Computed values

Calculations on the Al1 Sc2 Zn2(100) surface (space group P4/mbm) (6.7 Å slab) with r2SCAN yield a work function Φ of 3.28 eV.

Calculations on the In3 Se4(110) surface (space group C2/m) (11.4 Å slab) with PBEsol yield a work function Φ of 4.64 eV.

Calculations on the S1 Te1 W1(001) surface (space group F-43m) (10.2 Å slab) with r2SCAN yield a work function Φ of 4.76 eV.

Calculations on the Cr3 Mo4(100) surface (space group I4/mmm) (6.0 Å slab) with r2SCAN+rVV10 yield a work function Φ of 4.05 eV.

With r2SCAN, we obtain for a (001) film of Ni4Au2Si7 (about 8 Å thick) a work function Φ of 5.05 eV.

Calculations on the Au1 In6 Pd5(001) surface (space group P2/m) (14.0 Å slab) with HSE06 yield a work function Φ of 4.51 eV.

With HSE06, we obtain for the Al3 Zr2(110) surface (space group P4/m) (4.7 Å slab) a work function Φ of 3.60 eV.

Calculations on the (101) surface of Zr4NiCu (space group P4/mcc) (4.0 Å film) with r2SCAN yield a work function Φ of 3.55 eV.

Calculations on the Ga3 Ti2(110) surface (space group P4/m) (17.6 Å slab) with HSE06 yield a work function Φ of 3.68 eV.

Calculations on the Cu1 Zr8(100) surface (space group I4/mmm) (9.5 Å slab) with r2SCAN yield a work function Φ of 3.44 eV.

With HSE06, we obtain for a slab model of the (100) surface of Au1 Ge2 La1 Pd1 (ca. 9 Å thick, in the ordered crystal's own setting, outermost Au sites occupied by Cu) a work function Φ of 4.04 eV.

Calculations on the Al1 Ni2 Ti1(110) surface (space group Fm-3m) (8.2 Å slab) with WC yield a work function Φ of 4.29 eV.

Calculations on the (110) surface of BeCu (space group Pm-3m) (15.1 Å film) with PBEsol yield a work function Φ of 5.17 eV.

With PBEsol, we obtain for the Nb1 Zr2(100) surface (space group P4/nmm) (8.3 Å slab) a work function Φ of 3.40 eV.

Calculations on the B20 nickel monosilicide(001) surface (8.9 Å slab) with PBEsol yield a work function Φ of 4.79 eV. As measured, NiSi (Pnma) has a work function of 4.84 eV.

With r2SCAN+rVV10, we obtain for the Co1 Nb1 Si1(001) surface (space group P4/nmm) (18.5 Å slab) a work function Φ of 3.40 eV.